DFT results

Task: estimate the DFT-r2SCAN result for La3Y5Ge3Se5 (Cm).
Answer: density of states within about 0.4 eV of the Fermi level 0.275 states/eV per atom

Q: What does DFT-PBEsol give for RhScGe(010) (Pnma) (8.2 Å slab)?
A: The density of states within about 0.2 eV of the Fermi level is 0.670 states/eV per atom.

Task: estimate the SevenNet-0 (machine-learned potential) result for TiNb2Co8Al (Fmm2).
Answer: shear modulus (Hill average) 53.62 GPa, Young's modulus (Hill average) 147.0 GPa, highest zone-centre vibration of the computed cell 319.9 cm⁻¹, energy of mixing from Ti3Co8Al and Nb3Co8Al in the Pmmm structure 3.875 meV/atom, Poisson's ratio (Hill average) 0.371 and longitudinal speed of sound in a polycrystal 5.638 km/s

Q: What does DFT-HSE06 give for Ti5Se4(110) (I4/m) (20.3 Å slab) (remark: doubtful: it includes the strain energy of another functional's geometry)?
A: The surface energy is 0.5 J/m².

Task: estimate the DFT-HSE06 result for Cu substituting for Ag (site 1 of 3) in Y3Ag4InS8 (C2/m) (1 in 8).
Answer: computed widest gap near the Fermi level 1.978 eV and computed gap between filled and empty levels 1.978 eV

Q: What does DFT-r2SCAN give for a (100) film of TiBa2Se4 (approximately 7 Å thick, indexed in the ordered unit cell, with S on the outermost Se sites) (remark: doubtful: the smearing may have much effect on the result)?
A: The electron affinity is 4.0 eV.

Task: estimate the DFT (LDA) result for the (11-20) surface of HfZrAsP (R3m) (3.7 Å film).
Answer: computed band gap 0.0 eV

Task: estimate the DFT (LDA) result for TlCdInBr6 (P312) (remark: doubtful: it includes the strain energy of another functional's geometry).
Answer: formation energy -1.1 eV per atom

Task: estimate the DFT (LDA) result for a neutral In monovacancy (next to 2 N) in In6NPSb4 (Pmm2) (24 atoms per supercell, pure elements as reference) (remark: doubtful: it includes the strain energy of another functional's geometry).
Answer: formation energy 2.4 eV

Q: What does HSE06+D3 give for Sn2SSe3 (Cm)?
A: The lattice constant a is 26.06 Å, the lattice constant b is 3.773 Å, the lattice constant c is 6.526 Å, the density is 5.412 g/cm³, the mean distance to the nearest neighbour is 2.636 Å and the β of the conventional cell is 104.4 °.

Task: estimate the WC result for Ni3CaSr(11-20) (P3m1) (6.0 Å slab) (remark: doubtful: it includes the strain energy of another functional's geometry).
Answer: surface energy 1.3 J/m²

Task: estimate the optB88-vdW result for the (110) surface of ScHfIr2 (P4/mmm) (4.4 Å film) (remark: doubtful).
Answer: density of states within about 0.2 eV of the Fermi level 0.599 states/eV per atom

Task: estimate the vdW-DF3-opt2 result for Pd3Mo(100) (I4/mmm) (3.8 Å slab).
Answer: density of states within about 0.2 eV of the Fermi level 1.259 states/eV per atom

Task: estimate the DD-RSH-CAM result for CuInTe2 (copper indium ditelluride) (I-42d).
Answer: computed widest gap near the Fermi level 1.147 eV and computed gap between filled and empty levels 1.147 eV
Experimentally, it has a band gap of 0.97 eV (chalcopyrite, single crystal, 1.1e+17 carriers per cm³, 300 K, n-type, annealed in In, optical absorption).

Task: estimate the HSE12s result for WTi3O8 (Immm).
Answer: largest spin moment on one atom 0.739 μB

Task: estimate the SevenNet-0 (machine-learned potential) result for Mo6NbTaTi (Fmm2).
Answer: lowest optical phonon at the zone centre (negative if imaginary) 73.46 cm⁻¹

Task: estimate the WC result for CuNi2Co(100) (I4/mmm) (5.2 Å slab).
Answer: density of states within about 0.2 eV of the Fermi level 1.317 states/eV per atom, spin polarisation near the Fermi level -75.93 % and largest spin moment on one atom 1.930 μB

Q: What does DFT (LDA) give for ReCsCl6(11-20) (R-3) (4.7 Å slab)?
A: The electron affinity is 6.0 eV.

Task: estimate the HISS result for the (001) surface of V10Mo (C2/m) (11.2 Å film).
Answer: work function 3.9 eV

Q: What does DFT-r2SCAN give for a P dopant on a Te site in Li8N2Te (I41md) (1 out of 4)?
A: The substitution energy is 2.2 eV.

Q: What does DFT-HSE06 give for a neutral Sc vacancy (next to 2 P, 1 S and 3 Sb) in Sc4Sb2PS (P2/m) (32-atom cell, from the pure elements) (remark: doubtful: it includes the strain energy of another functional's geometry)?
A: The formation energy is 3.3 eV.

Q: What does DFT (LDA) give for AlAg4(110) (I4/m) (9.0 Å slab) (remark: doubtful)?
A: The density of states within about 0.2 eV of the Fermi level is 0.315 states/eV per atom.

Task: estimate the PET-OMat-S (machine-learned potential) result for a Zn dopant on an Al site in AlIn4P4As (I-4m2) (1 out of 5).
Answer: substitution energy 0.8 eV

Task: estimate the DFT-HSE06 result for CuIr8 (I4/mmm).
Answer: density of states within about 0.2 eV of the Fermi level 0.791 states/eV per atom